DFT results

According to revPBE, a neutral Hf-on-Sn antisite in HfSnO4 (space group Cmmm) (24-atom cell, from the pure elements) (remark: doubtful: it includes the strain energy of another functional's geometry) has an E_form of -5.3 eV.

According to PW91, L12 Ni3Fe has a density of states N(E) averaged over approximately EF ± 0.2 eV of 0.791 states/eV per atom, a Fermi velocity averaged over the Fermi surface of 3.018 10⁵ m/s, a spin polarisation in the vicinity of the Fermi level of -61.48 % and a maximum spin magnetic moment on a single atom of 2.801 μB. As measured, Ni3Fe (Pm-3m) has an ordered moment of 2.97 μB (Cu3Au type (L1_2), for Fe, 298 K, neutron diffraction and magnetization).

At the PBEsol level, a neutral O-site vacancy (V_O) (site 3 of 3) in Si2CO6 (space group C2, monoclinic) (36-atom cell) shows a calculated largest energy gap near the Fermi level of 4.892 eV and a calculated energy separation between the highest filled and lowest empty states of 4.892 eV.

At the PBE level, a (11-20)-oriented FePd surface (space group R-3m, rhombohedral) (6.8 Å film) shows a surface energy of 1.7 J/m².

According to MACE-MPA-0 (machine-learned potential), LiTaO3 (space group Cmcm, orthorhombic) has a ΔEf of -2.7 eV/atom. In experiments on LiTaO3 (hexagonal, R3c), the formation enthalpy is -1419.2 kJ/mol, or -2.9418 eV/atom (298 K).

According to PBEsol, neutral antisite Ru on the Al sublattice (Ru_Al) in RuAl (space group R-3m, rhombohedral) (under -1.5% of biaxial strain in the (111) plane, 32-atom cell) has an average outward displacement of the defect's nearest neighbors of -0.002 Å and a greatest distance moved by any host atom of 0.025 Å.

According to AM05, a (001)-oriented orthorhombic W2C surface (10.4 Å film) has a work function φ of 3.4 eV. In experiments on W2C (phase not stated), the work function is 4.58 eV (thermionic emission).

At the r2SCAN level, a (11-20)-oriented InBNSb surface (space group P3m1, trigonal) (7.2 Å film) shows a conduction band minimum below the vacuum level of 4.2 eV.

According to r2SCAN, the (10-10) surface of hcp Pb (space group P63/mmc) (12.0 Å film) (remark: doubtful) has a density of states N(E) averaged over approximately EF ± 0.2 eV of 0.491 states/eV per atom.

According to PBEsol, a (010)-oriented CrPd3Co2O6 surface (space group C2/m, monoclinic) (12.8 Å film) has a work function φ of 4.6 eV.

According to PBE, a neutral In-site vacancy (V_In) in ordered In0.5Al0.5P (space group P-4m2, tetragonal) (32-atom cell, from the pure elements) (remark: doubtful: it includes the strain energy of another functional's geometry) has an E_form of 3.9 eV.

According to GFN1-xTB (tight binding), an Al-for-Si substitution (Al_Si) (site 4 of 5) in TaSi5C6 (space group P3m1, trigonal) (1 in 20) has a density of states N(E) averaged over approximately EF ± 0.4 eV of 0.242 states/eV per atom.

According to r2SCAN, a (10-10)-oriented hcp Hf surface (13.7 Å film) has a work function φ of 3.9 eV. When Hf (P63/mmc) is measured, the work function is 3.53 eV (Richardson plot, bulk metal, thermionic emission).

According to MACE-MPA-0 (machine-learned potential), Rb2AgInBr6 (space group Fm-3m, cubic) (remark: doubtful: the cell is unstable against strain in DFT) has a GH of 8.18 GPa, a Young's modulus (Voigt–Reuss–Hill average) of 21.72 GPa, an elastic constant C11 of 35.37 GPa, an elastic constant C12 of 13.86 GPa, an elastic constant C44 of 6.80 GPa and a Poisson's ratio (Voigt–Reuss–Hill average) of 0.328.

At the PBE level, Zr2AlN (space group P6_3/mmc, hexagonal) shows a lattice parameter a of 3.253 Å and a lattice parameter c of 14.40 Å.

According to PBE, a (010)-oriented NaBiS2 surface (space group Fdd2, orthorhombic) (8.7 Å film) has a surface energy of 0.3 J/m².

According to PBE, a (110)-oriented Ti2AgCu surface (space group P4mm, tetragonal) (8.9 Å film) has a density of states N(E) averaged over approximately EF ± 0.2 eV of 0.867 states/eV per atom.

At the SevenNet-l3i5 (machine-learned potential) level, a neutral In-on-As antisite in Pt5InAs (space group P4/mmm) (28-atom cell, from the pure elements) shows an E_form of 0.9 eV.

At the PBEsol level, a neutral Ir-site vacancy (V_Ir) in IrCu2Al3 (space group Cmmm, orthorhombic) (24-atom cell) shows an average outward displacement of the defect's nearest neighbors of -0.112 Å and a greatest distance moved by any host atom of 0.157 Å.

At the HSE06@PBE level, a (11-20)-oriented SrPbF4 surface (space group R-3m, rhombohedral) (8.4 Å film) shows a calculated band-gap energy of 6.3 eV.

According to HSE06@PBE, a (110)-oriented half-Heusler ZrPdSn surface (4.5 Å film) has a calculated band-gap energy of 0.7 eV.

At the PBE+D3(BJ) level, a N-for-S substitution (N_S) in TaSTe (space group P-6m2, hexagonal) (12.5% N) (remark: doubtful) shows a density of states N(E) averaged over approximately EF ± 0.4 eV of 0.792 states/eV per atom.

At the HSE06 level, a sheet of Sb2S3 (space group Pnma, orthorhombic) (2 layers) shows a calculated lowest direct bandgap of 1.969 eV. In experiments on bulk Sb2S3 (Pnma), the smallest direct gap is 1.72 eV (single crystal, direct, optical absorption).

At the PBE level, a (11-20)-oriented layered LiNbO2 surface (4.4 Å film) shows a surface energy of 2.1 J/m².